Calculated properties

[r2SCAN on HSE06 geometries] zinc-blende GaP (space group F-43m), Cd on Ga's site next to Cd on Ga's site, charge -1, spin 1/2, about C2v symmetry, nucleus: P with 4 Ga at 2.36 to 2.37 Å, 7.72 Å from the atom with the most spin, mean of 2 alike (remark: the isotropic part lacks core polarization): A_iso(³¹P) = 21.4 MHz, ³¹P anisotropic hyperfine coupling constant b (A∥ = a + 2b) = 11.5 MHz
[r2SCAN+rVV10 on rev-vdW-DF2 geometries] α-Al2O3 (surface orientation (1-102), no adsorbates), ordered monolayer of the phosphonic acid C6H7O3P (R-PO(OH)2 → RPO3H* + H*, R = phenyl, H* on a surface anion), 2.74 molecules/nm², 2 per cell (remark: not checked against measurements; protons moved, so the layer isn't quite the equation's product): ΔE_rxn per molecule (vs uncoated surface + gas, negative if favourable) = -4.64 eV
[r2SCAN-D4/SMD//B3LYP-D4] rupture of the Si–Si bond in SiHF2-SiH3 (a cluster representing silicon) by hydrolysis in aqueous medium with NH3 as promoter, 3 extra explicit H2O, [etchant] = 1 M, associative pathway (remark: this method missed its lab check): free energy of the pre-reaction complex with respect to the isolated reactants at 25 °C = 23.8 kJ/mol, G(TS1) − ΣG(isolated reactants) at 25 °C (Si–O bond formation and 2 H transfers) = 15.9 kJ/mol, G(first intermediate, adduct) − G(separated reactants) at 25 °C = -25.7 kJ/mol, free energy of the second transition state (Si–Si bond breaking) with respect to the isolated reactants at 25 °C = 23.9 kJ/mol, ΔG of the second intermediate vs. separated reactants (bond broken, new group bound to the center, 25 °C) = 8.5 kJ/mol, ΔG(separated reactants → TS3) at 25 °C with 2 H transfers in TS3 = 5.1 kJ/mol
[RPBE//r2SCAN+rVV10] clean a-HfO2, ligand transfer O* + BBr3 → O-BBr2* + Br*, which hands Br to a top Hf atom (originally bonded to 5 O), surface area of 1.19 nm² per cell (remark: not checked against measurements; one patch of a glass that a learned potential made): ΔE_ads before reaction (negative if bound) = -0.80 eV, E(product) − E(separated reactants) = -2.03 eV
[r2SCAN+rVV10//rev-vdW-DF2] PH* dissociation to H* and P* on the Co/Si-terminated CoSi2(110) surface (remark: the same calculation in rev-vdW-DF2 missed its lab check): Ea from the adsorbed reactant = 0.33 eV
[r2SCAN] AlN (space group P6_3mc, #186), (10-10) cleavage with Ca replacing Al atoms at the fracture plane, wurtzite, 1.62 Ca atoms/nm² (1 per 4 primitive surface cells), charge-neutral supercell, cleaved across an interlayer spacing of 1.79 Å, both faces terminated by Al and N: cohesive stress at a rigid separation of 0.25 Å = 34.8 GPa, cohesive stress at a rigid separation of 0.45 Å = 40.4 GPa, cohesive stress at a rigid separation of 0.65 Å = 38.2 GPa, cohesive stress at a rigid separation of 0.9 Å = 31.4 GPa, cohesive stress at a rigid separation of 1.4 Å = 17.5 GPa, cohesive stress at a rigid separation of 2.2 Å = 5.64 GPa
[r2SCAN] rhombohedral perovskite LaAlO3, zinc interstitial (Zn_i), in the energetically most favorable arrangement on its migration route (remark: rough, as the host's stress is far from linear; not checked against measurements): lowest principal value of the force dipole tensor at defect charge q = +2, Fermi level at the top of the valence band (positive when it dilates the crystal) = 14.4 eV, P2 (principal elastic dipole components ordered P1 ≤ P2 ≤ P3, positive = expansive), q = +2, EF = E_VBM = 16.8 eV, P1 in the +2 charge state for EF = Ev (elastic dipole principal values ordered P1 ≥ P2 ≥ P3, positive for dilatation of the crystal) = 35.1 eV
[r2SCAN ΔSCF on r2SCAN+rVV10 geometries] Si(100)-(2×1):H with H–Si–Si–H dimers, C atom (in C5H5Ni; bonded to H, 2 C and Ni; one of 5 alike) of the adsorbed product of the step Si-H* + NiCp2 → Si-Ni(C5H5)* + CpH, coverage = 0.85/nm2 (remark: not checked against measurements; the product may have lower forms; less sure, as electrons probably drifted into a level that the hole pulls down): C 1s core-level shift with respect to C bound to 4 H atoms in gaseous CH4 = -1.65 eV, C 1s core-level shift minus its initial-state part, relative to C bonded to 4 H in gas-phase CH4 = -3.47 eV
[RPBE//rev-vdW-DF2] scission of surface-bound CH3C into surface-bound CH3 and a carbon adatom on the Si/Ti termination of Ti5Si3(0001) (remark: not checked against measurements; the program warned about an electronic state; an adsorbed atom has sunk below the surface): reaction energy E_rxn, non-interacting separate adsorbates = -2.43 eV
[r2SCAN-D4//ωB97X-D3(BJ) (ωB97X-V for some structures)] the product complex of the gas-phase ligand exchange WOF4 + AlI3 → WOF3I + AlFI2, singlet (remark: not checked against measurements): relative enthalpy at 298 K (vs. separated reactants) = -119.1 kJ/mol
[r2SCAN+rVV10 with HSE06 band edges + a hydrogenic model with r2SCAN's band mass] GaAlSb2 (space group P-4m2), Sn on Ga's site, an ordered alloy, in the growth that favours it most, with chemical potentials relative to the elements of -0.01 eV for Sn and -0.41 eV for Ga (remark: not converged with the cell's size; not checked against measurements): E_f(q = 0, EF = E_VBM) = 0.80 eV
[r2SCAN] arsenic dangling bond with two Ga and one In back-bond neighbors near the interface between Al2O3 and In0.5Ga0.5As(110), 1.1 Å into the In0.5Ga0.5As from interface 2, the lower (110) face of In0.5Ga0.5As against Al2O3, total charge 0, reaction: As-H + H2O → As-OH + H2 (remark: one path at one site in one model; an end point may not be fully relaxed; the path dips below its start; not checked against measurements): total-energy change from initial to final state = 0.86 eV
[PBEsol on HSE06 geometries] rutile (TiO2), tungsten incorporated on the titanium sublattice (WTi), charge 0, spin 1, about Cs symmetry, nucleus: Ti with 6 O at 1.88 to 2.01 Å, 2.89 Å from the atom with the most spin (remark: not checked against measurements): ⁴⁷Ti quadrupolar coupling constant = 20.3 MHz
[HSE06] silicon monovacancy near the interface of Si2N2O with the (001) face of silicon, 5.0 Å into the Si from interface 2, Si coordination 4 (remark: one site in one model; one charge is only metastable; a nearby site is lower; a lower state of another sort isn't counted; its rebonding leaves an atom further out short of a bond; not converged with the cell's size; this method missed its lab check): defect level (+1/0) above EV of a-Si2N2O = 1.75 eV, EC − Et (+1/0, a-Si2N2O) = 3.26 eV
[B3LYP-D4/C-PCM] second transition state in the aqueous cleavage of the Si-C bond of SiF3-CH3 (a cluster model of a low-k organosilicate) by F⁻, 6 further explicit waters, etchant at 1 mol/L, associative path; at this point: Si-O forms (remark: the vibrations don't confirm a saddle): r(Si–C_leaving) = 1.859 Å, imaginary frequency magnitude = 22 cm-1, Si···O distance for the bond being formed = 2.846 Å, ∠(forming bond, bond to LG) = 179 degrees
[DD-PBE0 on HSE06 geometries] monoclinic ZrO2 (space group P21/c), Sr on Zr's site next to Ta on Zr's site, charge 0, spin 1/2, about C1 symmetry, nucleus: Zr with 7 O at 2.04 to 2.31 Å, 3.91 Å from the atom with the most spin (remark: this charge is never the stable one; the isotropic part lacks core polarization): b(⁹¹Zr) (axial hf coupling, A∥ = a + 2b) = -3.58 MHz
[r2SCAN+rVV10] bare (110)-oriented molybdenum surface, surface Mo atom (bonded to 10 Mo, and to Mo of the adsorbate; 0.1 Å above the adsorbate-free surface's top heavy atom) beside intact adsorbed Mo(C6H6)2, coverage = 0.89/nm2 (remark: partly dissociated, with a bond stretched by over 18%): shortest Mo–Mo bond = 2.63 Å, longest Mo-Mo bond distance = 3.40 Å, Mo–Mo_ads bond length = 2.53 Å
[PBEsol + Landauer transport] manganese incorporated on the nickel sublattice at the Σ5 (210) symmetric tilt grain boundary about [001] in CsCl-type NiAl, with 1.36 solute atoms per square nanometre (remark: the same calculation in r2SCAN missed its lab check on pure metals' clean boundaries; what a magnetic solute adds depends strongly on the functional; may not be converged): spin-up specific resistance = 1.56 fΩ m², spin-down channel area-specific resistance = 2.18 fΩ m²
[HSE06] bixbyite In2O3, molybdenum incorporated on the indium sublattice (MoIn), charge +1, spin 1, on the In site with 6 O at a mean 2.19 Å, about C2 symmetry, nucleus: In with 6 O at 2.17 to 2.27 Å, 3.38 Å from the atom with the most spin, mean of 2 alike: CQ(¹¹⁵In) = 178 MHz, η_EFG = 0.25, integrated spin magnetization in the atom's Voronoi volume = 0.009 electrons, l = 0 projected spin population in the atom's PAW sphere = 0.007 electrons, site-projected net spin of p character (PAW sphere) = 0.003 electrons, integrated d spin density inside the atomic PAW sphere = 0.001 electrons
[r2SCAN ΔSCF on r2SCAN+rVV10 geometries] wurtzite ZnO(10-10) face after fluorination to 11.9 F atoms per nm², Cl atom (in Cl3Si; bonded to Si; one of 3 alike) of reacted SiCl4 (split into Cl3Si (on O) and Cl (on Zn)), coverage = 0.75/nm2 (remark: not checked against measurements; the surface is metastable, as it has a lower form; other products may be lower): ΔBE(Cl 2p3/2) vs. Cl bonded to Si in SiCl4(g) = 0.05 eV, Cl 2p3/2 binding-energy shift excluding final-state relaxation, relative to Cl bound to Si in gaseous SiCl4 = 1.24 eV, Cl 2p3/2 core-level shift minus its initial-state part, relative to Cl bonded to Si in gas-phase SiCl4 = -1.19 eV
[HSE06] C vacancy near the nitrided SiO2/4H-SiC interfaces on both polar faces, 0.8 Å into the 4H-SiC from interface 2, the C face, (000-1), of 4H-SiC against nitrided SiO2, at a site bonded to 1 O + 3 Si (remark: one site in one model; the defect moves or rebonds away from this site; this method missed its lab check; includes rebonding): mass-weighted displacement ΔQ between charge states +2 and 0 = 8.8 amu^½ Å
[r2SCAN+rVV10] β-Si3N4(0001) with mixed NH2 (6.0 per nm²) and NH (6.0 per nm²) termination, reaction N-MoF5* + N2H4 → N-MoF4(NHNH2)* + HF (co-reactant's ligand exchange; following N-H* + MoF6 → N-MoF5* + HF; the grafted Mo is bonded to one N of the surface; one surface proton has also moved), A = 1.50 nm² per surface cell (remark: this method missed its lab check on barriers; a higher saddle may lie on the way; the saddle covers only a later part of the step; the saddle covers only part of the step): reverse barrier from the adsorbed products = 0.46 eV
[HSE06 on r2SCAN geometries] In-Ga-O in the amorphous phase (In:Ga at. ratio 1:2), Ga atom (bonded to 5 O; 3.53 Å from the defect) at interstitial H (charge +1; as a hydroxyl; nearest metals Ga at 2.5 Å, In at 2.6 Å, Ga at 2.7 Å, Ga at 2.8 Å and In at 3.2 Å) (remark: such values missed their lab check; a learned potential made the glass): ⁷¹Ga NMR quadrupolar coupling parameter C_Q = 19.2 MHz
[r2SCAN] HfZrO4 (space group Pc, #7), iron incorporated on the hafnium sublattice (FeHf), M_tot = 6 μ_B at q = 0, M_tot = 5 μ_B at q = -1 (remark: the same atoms are lower as another defect; the spin is unsure; from an extrapolated curve; such values missed their lab check): reorganization energy in charge state 0, from the optimized geometry of charge state -1 = 0.72 eV, HR factor, q = 0, starting at the q = -1 geometry = 20